r²SCAN on HSE06 geometries predicts that the point defect Co(Hf) in monoclinic hafnium oxide (charge 0, spin 5/2, about C1 symmetry, nucleus: O with 3 Hf at 2.13 to 2.25 Å and 1 Co at 2.14 Å, 2.14 Å from the atom with the most spin) (remark: a lower, rearranged state exists) has an eQV_zz/h at the ¹⁷O nucleus of -1.46 MHz and a spin density integrated over the atom's Voronoi cell of 0.093 electrons.
r²SCAN+rVV10 gives Mo4 adsorbed on CH3-terminated α-cristobalite SiO2(101) (4.9 Si-CH3/nm²) (best structure from the search, no reaction with the substrate) (remark: this method missed its lab check) a per-atom energy with the bulk metal as zero of 3.77 eV and a cluster binding energy per atom with respect to atoms in vacuum (> 0 if bound) of 2.22 eV.
r²SCAN+rVV10 predicts that Cu/β-Si3N4(0001) (single adatom, clean surface) (remark: this method missed its lab check on barriers; the surface is metastable, as it has a lower form) has an activation energy for adatom hopping along the easiest direction of 0.713 eV.
LAK on r²SCAN geometries gives an In atom (neighbours O at 2.10, 2.12, 2.13 and 2.15 Å; nearest metal Ga at 3.08 Å; 2.22 Å from the defect) at an O vacancy holding one H (charge 0; as H on metal; the missing O was bonded to 2 In and 1 Ga; nearest metals In at 1.9 Å, Ga at 2.0 Å, In at 2.2 Å, Zn at 3.9 Å and Zn at 3.9 Å) in low-density a-InGaZnO4 model with ρ = 5.53 g·cm⁻³ (remark: not checked against measurements; a learned potential made the glass; the isotropic part lacks core polarization; this form is never the stable one in HSE06) an a_iso(¹¹⁵In) of 1714 MHz, a ¹¹⁵In hyperfine interaction along the principal axis of weakest coupling of 1647 MHz, a ¹¹⁵In A-tensor principal value (middle by absolute value) of 1652 MHz and a largest-magnitude principal value of the ¹¹⁵In hyperfine tensor of 1842 MHz.